First-principles data

hydroxylated wurtzite ZnO(0001), with 5.6 bridging OH per nm², reaction O-H* + SiH(NMe2)3 → O-SiH(NMe2)2* + HNMe2 (first ligand exchange), 1.08 nm² cell by r2SCAN+rVV10 (remark: the polar slab has an unscreened field) -> ZPE contribution to the surface reaction barrier E$_{a}$, referenced to the adsorbed reactant 0.05 eV, ZPE contribution to the saddle-point energy relative to the separated reactants 0.08 eV, zero-point energy correction to the adsorption energy before reaction 0.04 eV, zero-point vibrational energy (ZPVE) correction to the reaction energy between separated reactants and separated products 0.07 eV
monoclinic (P21/c) HfO2 with Ti on 6.25% of the cation sites, clamped to the polar phase's (001) plane at +2% biaxial strain, in its own lowest orientation, one quasi-random Hf30Ti2O64 cell by r2SCAN meta-GGA (remark: not checked against measurements) -> shortest edge length of the pseudo-cubic unit cell 5.109 Å, intermediate pseudocubic lattice parameter 5.111 Å, longest pseudocubic lattice parameter 5.347 Å
SiO$_{2}$ (amorphous, free surface OH: 1.4 nm⁻²), etch step (*O)2SiF2 + HF(g) + HF(g) → (*O)SiF3 + *OH + HF(g) (HF breaking the Si-O back bond, with a second HF as the proton's relay; once the site has reacted with 1 HF), central Si with r(Si–F) = 1.58, 1.58 Å and r(Si–O) = 1.59, 1.60 Å before reaction, scissile bond 1.60 Å, A$_{cell}$ = 1.45 nm² by r2SCAN+rVV10 (remark: not checked against measurements; a better way to the gas may need less; one patch of a glass that a learned potential made; one site of one small amorphous model; the surface is metastable, as it has a lower form) -> energy required to desorb the volatile reaction product 0.53 eV
the gas-phase dissociative ionization e⁻ + SiBr(NMe2)2 → Si(NMe2)2⁺ + Br + 2 e⁻ by r2SCAN-D4//ωB97X-D3(BJ) (remark: not checked against measurements) -> thermochemical onset at 0 K 9.76 eV
bixbyite-phase Y$_{2}$O$_{3}$(111) after hydroxylation, with 3.1 OH/nm² in bridging positions, O atom (in ClMoO2; bonded to Mo, and to Y of the surface; one of 2 alike) of the adsorbed product of the step O-H* + MoO2Cl2 → O-MoO2Cl* + HCl, θ = 0.52 nm⁻² by r2SCAN ΔSCF on r2SCAN+rVV10 geometries (remark: its lab check passed, but had no case like this; the product may have lower forms) -> initial-state component of the O 1s binding energy shift with respect to the substrate line 2.84 eV
N_i at the Σ3 (111)[1$\bar{1}$0] STGB in CsCl-type IrAl, ground-state solute position, one solute per 0.62 nm² of boundary by r2SCAN meta-GGA -> minimum N-Al distance from the solute 1.89 Å, minimum N-Ir distance from the solute 2.08 Å, Q$_{Bader}$(N solute) -1.83 e, V$_{Voronoi}$ of the N solute 10.2 Å³
clean Rh(111), Ga atom (in C2H5Ga; bonded to C, and to 3 Rh of the surface) of reacted GaEt3 (split into C2H5Ga (on Rh) and 2 × C2H5 (on Rh)), θ = 1.01 nm⁻² by PBEsol ΔSCF on r2SCAN+rVV10 geometries (remark: not checked against measurements; other products may be lower) -> core-level Ga 2p3/2 binding-energy shift (relative to Ga bonded to 3 C in gaseous GaEt3, after adding the adsorbate-free surface's work function) -1.32 eV
transition state for diffusion of B into the Ru/Si-terminated CsCl-type RuSi(110) surface, 1.4 B/nm², most stable surface site ↔ most stable subsurface site within the top 2.15 Å by rev-vdW-DF2 -> B vib. freq. (fixed host, lower of 2 modes ⊥ to path) 390 cm^-1, higher of the two B vibrational frequencies perpendicular to the path (host atoms fixed) 695 cm^-1
Ru(0001) surface with a 1/4 ML p(2×2) oxygen adlayer in hcp hollow sites, Al atom (bonded to 3 Cl, and to O of the surface) of intact adsorbed AlCl3, θ = 0.99 nm⁻² by PBEsol ΔSCF on r2SCAN+rVV10 geometries (remark: not checked against measurements) -> Al 2p3/2 BE shift from Al with 3 bonded Cl neighbors in AlCl$_{3}$ vapor (WF of the adsorbate-free surface added) -2.94 eV
freestanding nanosheet of polar Pmn2_1-phase HfO$_{2}$ with (110) faces and 4 cation layers, indices defined for lattice constants 3.4, 5.1, 3.8 Å, nothing adsorbed by one-shot HSE06 on r2SCAN+rVV10 orbitals and geometries (remark: this method missed its lab check; the k-mesh can miss a band edge) -> ionisation potential from the bulk valence band maximum averaged over the two faces 7.93 eV
amorphous In-Ga-Zn oxide (In:Ga:Zn = 1:3:2), O atom (bonded to 2 In, 1 Ga and 1 Zn at 2.00 to 2.24 Å), defect-free, quenched sample 2 by HSE06 on r2SCAN geometries (remark: such values missed their lab check; a learned potential made the glass) -> ¹⁷O quadrupole coupling constant (C_Q) -3.21 MHz
gas-phase ligand exchange Cu(iPr-amd) + SiH2Cl2 → CuCl + SiH2ClN(C(CH3)(NCH(CH3)2))(CH(CH3)2), iPr-amd: N,N'-diisopropylacetamidinate by ωB97X-D3(BJ) -> length of the newly formed Cu–Cl bond in the first product 2.08 Å, MBO(Cu–Cl) for the new bond in the first product 0.94, q_Cu (Hirshfeld, product 1) 0.42 e, newly formed Si–N bond distance in product 2 1.81 Å, BO_Mayer(Si–N) of the new bond in product 2 1.38, Hirshfeld charge of the silicon atom in the second product 0.32 e